First-principles data

## high-temperature clinoenstatite (MgSiO3), (001) face, 7.4-Å-thick slab
GGA-PBEsol results
E_vac − E_CBM: 2.87 eV

## IrRuSi2 (P4/mmm, no. 123)
r²SCAN results
electronic DOS in a window of about ±0.4 eV centered on the Fermi energy: 0.605 states/eV per atom

## ScB12 (Fm-3m)
PW91 results
remark: doubtful
electronic DOS in a window of about ±0.4 eV centered on the Fermi energy: 0.080 states/eV per atom

## 2H-VS2, 2D sheet, 1L
PBE+D3(BJ) results
cleaving energy: 0.55 J/m2

## ordered Ga0.5Al0.5N (P3m1, no. 156)
r²SCAN results
lattice parameter a: 3.147 Å
c lattice constant: 20.36 Å

## Ge11Si3 (Cm, no. 8)
GGA-PBEsol results
calculated E_LUMO − E_HOMO: 0.155 eV

## GaCaN(100) surface (P4/nmm, no. 129), 3.5-Å-thick slab
PET-MAD-S 1.6 (machine-learned potential) results
surface energy σ: 0.99 J/m2

## ordered Ge1.5Si1.5N4 (R3, no. 146), In at the Ge position (In_Ge), substitution level 1/6
MACE-MPA-0+D3(BJ) (machine-learned potential) results
substitution energy: 2.04 eV